First-principles data

DFT (r2SCAN) run on cubic Li2BaEuF6 (#225) finished: ΔHf = -3.73 eV per atom
r2SCAN+rVV10 run on cubic BaHgSe2 (#205) finished: ΔHf = -1.32 eV per atom
DFT (PBE) run on tetragonal V2CrSi (#131) finished: ΔHf = -0.47 eV per atom
DFT (PBE) run on Li2Mg (P6/mmm) finished: ΔHf = -0.04 eV per atom
DFT (r2SCAN) run on hexagonal MnIrAl (#194) finished: ΔHf = -0.63 eV per atom
DFT (r2SCAN) run on tetragonal NaLiPt2Zn4 (#123) finished: ΔHf = -0.45 eV per atom
DFT (PBE) run on orthorhombic ZrNb2Si6 (#21) finished: ΔHf = -0.55 eV per atom
DFT (r2SCAN) run on orthorhombic YWN3 (#40) finished: ΔHf = -1.17 eV per atom